Computed values

r2SCAN+U gives EuCoO3 [Pnma] an average net Bader charge per Eu atom of 2.08 e, an average net Bader charge per Co atom of 1.55 e and an average net Bader charge per O atom of -1.21 e.
DFT-r2SCAN gives AuPd3B [C2/m] an Au-site V_zz of 7.23 ×10²¹ V/m², an Au quadrupolar asymmetry parameter η_Q of 0.00, a magnitude of e²qQ/h at the Au site of 95.6 MHz and a max. NQR freq. (Au) of 47.8 MHz.